CoTi₄Se₈ (C2/m, No. 12) by hybrid DFT (HSE06) -> density of states within about 0.4 eV of the Fermi level 0.252 states/eV per atom, spin polarisation near the Fermi level -32.99 %, largest spin moment on one atom 2.031 μB
ordered In₁.₅Al₁.₅N₂As (P3m1, No. 156) by DFT (r2SCAN) -> density of states within about 0.4 eV of the Fermi level 0.136 states/eV per atom
YAg7O12 (Im-3) by DFT (PBEsol) -> density of states within about 0.4 eV of the Fermi level 0.356 states/eV per atom
MnScGe (Pnma, No. 62) by hybrid DFT (HSE06) (remark: not the ground state) -> density of states within about 0.4 eV of the Fermi level 0.363 states/eV per atom, spin polarisation near the Fermi level -67.24 %, largest spin moment on one atom 4.189 μB, energy relative to the P-62m structure 2.26 meV/atom
In6S2Te7 (C2/m) by DFT (PBEsol) -> density of states within about 0.4 eV of the Fermi level 0.327 states/eV per atom
CuGa2Te4 (C2) by DFT (LDA) -> density of states within about 0.4 eV of the Fermi level 0.523 states/eV per atom
Al₂VTi₃N₂ (P-6m2, No. 187) by TASK -> density of states within about 0.4 eV of the Fermi level 0.458 states/eV per atom
RuSrO₃ (P6₃/mmc, No. 194) by DFT (PBEsol) -> density of states within about 0.4 eV of the Fermi level 0.623 states/eV per atom
SnW2Se8 (P-3m1) by r2SCAN+rVV10 -> density of states within about 0.4 eV of the Fermi level 0.590 states/eV per atom
MnAl12 (Im-3), -1.5% biaxial strain in the (001) plane by vdW-DF -> density of states within about 0.4 eV of the Fermi level 0.284 states/eV per atom
Ni₉Y₂Mg (R3m, No. 160), -1.5% isotropic strain within the (10-10) plane by DFT (r2SCAN) -> density of states within about 0.4 eV of the Fermi level 0.816 states/eV per atom, spin polarisation near the Fermi level -38.42 %, largest spin moment on one atom 0.407 μB
Hf3Zr2MnGaSb2 (Amm2), spins alternating (001) planes by DFT (PBEsol) -> density of states within about 0.4 eV of the Fermi level 0.585 states/eV per atom, largest spin moment on one atom 3.604 μB, energy relative to the ferromagnetic start 1.54 meV per Mn atom
InSb (Pmna, No. 53), uniaxial strain ε = +3% along [001] by v2-sregTM -> density of states within about 0.4 eV of the Fermi level 0.548 states/eV per atom
Ni₄Ir₃RuGe₄ (P3m1, No. 156) by DFT (PBEsol) -> density of states within about 0.4 eV of the Fermi level 0.665 states/eV per atom
VLiTe₂ (P-6m2, No. 187) by DFT (r2SCAN) -> density of states within about 0.4 eV of the Fermi level 0.596 states/eV per atom, energy relative to the P63/mmc order 123.4 meV/atom
Ti₃SnSe₆Te₂ (P3m1, No. 156), under 4.5 GPa by rev-vdW-DF2 -> density of states within about 0.4 eV of the Fermi level 0.473 states/eV per atom
Sn₃NiPd₁₂ (P4/mmm, No. 123) by optPBE-vdW (remark: doubtful: the average over energy may be far from the value at the Fermi level itself, and can even change the other way) -> density of states within about 0.4 eV of the Fermi level 0.838 states/eV per atom
Al₃GaInO₈ (Cm, No. 8) by DFT (LDA) (remark: doubtful: the average over energy may be far from the value at the Fermi level itself, and can even change the other way) -> density of states within about 0.4 eV of the Fermi level 0.415 states/eV per atom
SnIn₄Sb₂Se (Aem2, No. 39) by DFT (r2SCAN) -> density of states within about 0.4 eV of the Fermi level 0.058 states/eV per atom, energy relative to the I-42m order 13.82 meV/atom
Fe6In2SnPb3 (Imm2), at 3 GPa by hybrid DFT (HSE06) (remark: not the ground state) -> density of states within about 0.4 eV of the Fermi level 0.332 states/eV per atom, spin polarisation near the Fermi level -11.08 %, largest spin moment on one atom 2.952 μB
Sc₅LuSiSe₃S₂ (Cm, No. 8) by DFT (r2SCAN) -> density of states within about 0.4 eV of the Fermi level 0.433 states/eV per atom
Fe₃Ni₄Co (I4/mmm, No. 139), using the CoPt₄Fe₃ cell parameters by DFT (r2SCAN) (remark: doubtful: the cells may be in different spin or electronic states, so their differences needn't come from the stated change) -> density of states within about 0.4 eV of the Fermi level 0.825 states/eV per atom, spin polarisation near the Fermi level -57.97 %
Ruddlesden–Popper Cr₃Sr₄O₁₀, +1.6% isotropic strain within the (001) plane by DFT (r2SCAN) (remark: not the ground state) -> density of states within about 0.4 eV of the Fermi level 0.424 states/eV per atom, spin polarisation near the Fermi level 99.87 %, largest spin moment on one atom 2.095 μB, energy relative to the unstrained cell 0.452 meV/atom, mean in-plane stress, positive in tension 2.996 GPa
Cu₃LiNa₂Ge₆ (R32, No. 155) by DFT (r2SCAN) -> density of states within about 0.4 eV of the Fermi level 0.241 states/eV per atom